Compound & Symmetry & System & Functional & Volume per atom [Å3/atom] \\
\hline
Pd2Au & P6_3/mmc, hexagonal & at a pressure of 6 GPa & DFT-PBEsol & 15 \\